compound, space group, case, theory, remark, result
H⁺ release from aqueous [Co(C3H2O4)(H2O)4]⁺ to form dissolved [Co(C3H2O4)(OH)(H2O)3], -, "ligand, in any protonation state: malonate", ωB97M-V/SMD//B3LYP-D4 with 12 explicit outer waters, this method missed its lab check; the method's mean absolute error on like measurements is 1.6 log units; a structure keeps a stray imaginary mode, acid dissociation constant (pKa) at 25 °C 5.5; standard Gibbs free energy change for the reaction at 25 °C 31.7 kJ/mol
"•N≡Si2Ga dangling bond with an added F, near the interface of Si3N4 on polar-face Al0.25Ga0.75N", -, "a-Si3N4, 1.1 Å from interface 1 on metal-polar Al0.25Ga0.75N(0001)", HSE06, one site in one model; shallow levels aren't counted; a lower structure may be missing; the passivant also bonds to other atoms; the passivant doesn't stay bonded at the defect; the defect moves or rebonds away from this site; a nearby site is lower; a lower state of another sort isn't counted; the carrier is trapped on other atoms nearby, "stable charge state at the VBM of Al0.25Ga0.75N 2 e; favored charge state under n-type-limit conditions, E_F = E_C of Al0.25Ga0.75N -2 e"
pristine Al(111) after an uptake of 21.8 F atoms nm⁻², -, "recoil ejection of F from the surface, fluorine at the very top of the slab, attached through 2 F–Al bonds, recoiling perpendicularly outward, 0 K, 0.83 nm² cell", r²SCAN molecular dynamics, not checked against measurements, "outward kinetic energy of the emitted fluorine atom far from the surface, estimated for a recoil of 10.32 eV 0.62 eV; outward kinetic energy of the emitted fluorine atom far from the surface, estimated for a recoil of 11.42 eV 1.76 eV"
"amorphous multicomponent oxide with In, Ga and Zn cations in a mole ratio of 5:1:6", -, "O atom (bonded to 3 In and 1 Zn; 3.95 Å from the defect) at an O vacancy holding two H (charge +2; as one H on metal and a hydroxyl; the missing O was bonded to 4 Zn; nearest metals Zn at 1.9 Å, Zn at 1.9 Å, Zn at 2.0 Å, Zn at 2.0 Å and Ga at 3.6 Å)", r2SCAN, such values missed their lab check; a learned potential made the glass, ¹⁷O quadrupole coupling constant (C_Q) 1.93 MHz; EFG tensor asymmetry 0.78
vacuum-separated ZrO2 (001) slab containing 6 cation layers and constructed from the monoclinic structure (space group P21/c), -, "Y-doped on Zr sites in a 2×1 cell, 2 Y and 1 O vacancy per 54 Å² cell, bare, dopants in the middle layers", r²SCAN+rVV10, not checked against measurements; the doped film is only metastable; the k-mesh can miss a band edge, surface ionization potential on the side where the vacuum level lies higher 8.15 eV; IP (surface with the lower vacuum level) 8.09 eV; electron affinity of the surface with the higher vacuum level 4.16 eV; E_vac − E_CBM on the side where the vacuum level is lower 4.11 eV; calculated energy gap (counting any surface states) 3.98 eV
Pd_5 cluster on the clean wurtzite ZnO(10-10) surface, -, adsorbed without reacting with the surface, r²SCAN+rVV10, this method missed its lab check; the flat form isn't level, energy change on going from the flat-lying to the heaped or upright form -0.18 eV
diamond-cubic germanium, -, "pair made of a Bi substitutional and a P substitutional, charge-state-specific ground-state geometry", DD-r²SCAN, the pair may not be bound, "principal value of the isotropic elastic dipole tensor, P, for q = +2 and E_F = E_VBM (positive = expansive) 7.4 eV"
amorphous SiO2/amorphous InGaZnO4 heterostructure, -, O atom (bonded to 1 Si at 1.65 Å and 2 In at 2.15 to 2.18 Å; 3.9 Å from the defect's centre; 1.5 Å into the amorphous SiO2 from the interface) at an O vacancy with added H (charge +3; 1.8 Å into the amorphous InGaZnO4 from the interface) in a stack, PBEsol ΔSCF on HSE06 geometries, atoms' shifts narrowly missed their lab check; one small model of the interface; includes a wider rearrangement of the stack; atoms move off their sites; the passivant doesn't stay bonded at the defect; a lower structure may be missing; a final state kept from drawing electrons into an empty level, "O 1s chemical shift relative to the same atom in the absence of the defect 1.06 eV; O 1s initial-state shift referenced to the same atom without the defect 1.07 eV; screening part of the defect-induced O 1s core-level shift (same atom, with vs. without the defect) -0.01 eV"
hexagonal lanthanum oxide, -, "substitutional Co impurity at the La site, charge 0, spin 2, about Cs symmetry, nucleus: La with 7 O at 2.33 to 2.76 Å, 3.34 Å from the atom with the most spin, mean of 2 alike", DD-PBE0 on HSE06 geometries, -, site spin magnetisation (Voronoi-cell integration) 0.000 electrons
bare GaN(10-10) surface, -, "band of the umbrella of CH3 bonded to N (mixed with the antisymmetric deformation of CH3 bonded to N; antisymmetric deformation of CH3 bonded to Si; the higher in wavenumber of 2 such; one mode per cell) at the reacting site after the step SiMe3(NMe2) → SiMe3* + NMe2*, cell area 1.0 nm²", rev-vdW-DF2, the product may have lower forms, vibrational frequency in the harmonic approximation 1403 cm⁻¹
monoclinic hafnium oxide, #14, "pair made of a substitutional Sn impurity at the Hf site and a substitutional Sn impurity at the Hf site, charge -1, spin 1/2, about C1 symmetry, nucleus: Hf with 7 O at 2.06 to 2.24 Å, 4.0 Å from the atom with the most spin", DD-PBE0 on HSE06 geometries, this charge is never the stable one, site spin magnetisation (Voronoi-cell integration) 0.008 electrons
4H-silicon carbide, #186, "substitutional K impurity at the C site, 4H phase, 1×10²⁰ defects/cm³ on C h sites, +1 charge state, spin moment 2 μ_B each, excluding scattering by free carriers", PBEsol (partly with r²SCAN force constants) + T-matrix and Boltzmann transport, "the same calculation in r2SCAN missed its lab check on dopants that give free carriers; leaves out scattering by the defect's spin or reorientation; from a small supercell, whose images affect the defect strongly; sensitive to a small gap between the defect's levels", "average phonon-defect relaxation rate 1/τ at 2 THz, mass mismatch only 0.081 ns⁻¹; average phonon-defect relaxation rate 1/τ at 3 THz, mass mismatch only 0.45 ns⁻¹; average phonon-defect relaxation rate 1/τ at 4 THz, mass mismatch only 1.7 ns⁻¹; average phonon-defect relaxation rate 1/τ at 6 THz, mass mismatch only 16 ns⁻¹; average phonon-defect relaxation rate 1/τ at 8 THz, mass mismatch only 62 ns⁻¹; average phonon-defect relaxation rate 1/τ at 12 THz, mass mismatch only 27 ns⁻¹"